DFT results

Q: What does LAK on r²SCAN geometries give for an In atom (bonded to 5 O; 3.76 Å from the defect) at an O vacancy (charge 0; the missing O was bonded to 2 In and 1 Ga; nearest metals Ga at 1.6 Å, In at 2.0 Å, In at 2.3 Å, In at 3.6 Å and In at 3.7 Å) in amorphous indium-gallium oxide (1:1 In:Ga) (remark: such values missed their lab check, which had only other elements; a learned potential made the glass; the sign means little, as η is near 1)?
A: The quadrupole coupling constant C_Q of ¹¹⁵In is 144 MHz.